First-principles data

Task: estimate the r²SCAN result for 1T-vanadium disulfide (at p = 3 GPa).
Answer: D(E) averaged from about 0.2 eV below to about 0.2 eV above EF 0.693 states/eV per atom and average Fermi velocity 3.319 10⁵ m/s

Task: estimate the DFT-LDA result for AuCu3Sn4 (C2/m, No. 12) (-2.4% (100) biaxial strain, out-of-plane dimension fixed).
Answer: D(E) averaged from about 0.2 eV below to about 0.2 eV above EF 0.308 states/eV per atom